Simulation summary

According to r2SCAN+D3(BJ), In1 P1 Se1 Sn1 (P3m1, No. 156) has a volume of 27.9 Å³/atom.
At the PET-MAD-S 1.6+D3(BJ) (machine-learned potential) level, Cd4 Hg3 S6 Se1 (R3m, No. 160) shows a bulk modulus of 59 GPa.
At the HSE06+D3(BJ) level, Al1 Br5 H2 (P1, No. 1) shows a bulk modulus of 7 GPa.
According to LDA, lithium yttrium nickel silicide (LiYNiSi) (F-43m, No. 216) (remark: without LO-TO splitting) has a top optical phonon of 410 cm-1.
When unstrained ZrO2 (phase not stated) is measured, the band gap is 5.8 eV (indirect). According to HSE, anatase-type ZrO2 (I41/amd) (+2.4% biaxial strain in the (110) plane) has a calculated band gap of 5.55 eV.
At the GGA-PBEsol level, I3 Sb1 Zn3 (Pm, No. 6) (remark: doubtful) shows a static permittivity of 9.7.
At the r²SCAN level, the Zn-Cu compound Zn2Cu (P4/nmm, No. 129) ((001) in-plane biaxial strain of -3.6%) shows a density of states within about 0.2 eV of the Fermi level of 0.204 states/eV per atom and a mean in-plane stress, positive in tension of -1.294 GPa.
At the PBEsol on HSE06 bands + spin-orbit coupling level, As1 Ga2 In1 P2 (I-4m2, No. 119) shows an electron mobility at 300 K (mean over directions) of 3492 cm²/(V s), an electron mobility at 300 K (in the basal plane) of 3616 cm²/(V s), an electron mobility at 300 K (along c) of 3244 cm²/(V s), an electron mobility at 300 K (in the strained plane, on average) of 3616 cm²/(V s), an electron mobility at 300 K (normal to the strained plane) of 3244 cm²/(V s) and a hole mobility at 300 K (mean over directions) of 328.7 cm²/(V s).